Simulation summary

* Ge₇C (#44), neutral V_Ge defect (site 1 of 7), 32-atom host supercell, Ge-rich regime: DFT (LDA) (remark: doubtful: it includes the strain energy of another functional's geometry) ΔEf 2.37 eV
* Ca3Pt2Ga9 (C2/m), neutral Ca vacancy (12-fold site), 28-atom cell, from the pure elements: r2SCAN+SOC (remark: doubtful: it includes the strain energy of another functional's geometry) ΔEf 2.27 eV
* CoNi3Cu2Al6 (Amm2), neutral Ni vacancy (site 1 of 3), 24-atom cell, from the pure elements: DFT (r2SCAN) ΔEf 1.27 eV
* Ir-Co-Ni compound IrCo₂Ni (#119), neutral V_Ir defect, pure-element reservoirs, 32-atom supercell: r2SCAN+rVV10 (remark: doubtful: it includes the strain energy of another functional's geometry) ΔEf 2.24 eV